DFT results

formula  space group  method  result
Ta2Si (ditantalum silicide)  No. 140  r²SCAN  elastic stiffness C11 360 GPa; elastic stiffness C12 175 GPa; elastic stiffness C13 157 GPa; elastic stiffness C33 364 GPa; elastic stiffness C44 146 GPa; elastic stiffness C66 141 GPa
SrZn2Sn2 intermetallic  No. 12  r²SCAN  elastic stiffness C46 -5.2 GPa
zirconium tin oxide ZrSnO3  No. 148  r²SCAN+rVV10  elastic stiffness C11 165 GPa; elastic stiffness C12 55.8 GPa; elastic stiffness C13 12.9 GPa; elastic stiffness C33 24.2 GPa; elastic stiffness C44 9.3 GPa; elastic stiffness C14 1.0 GPa
Sc3GeSe2  No. 71  r²SCAN  elastic stiffness C44 46.7 GPa; elastic stiffness C55 76.0 GPa; elastic stiffness C66 46.3 GPa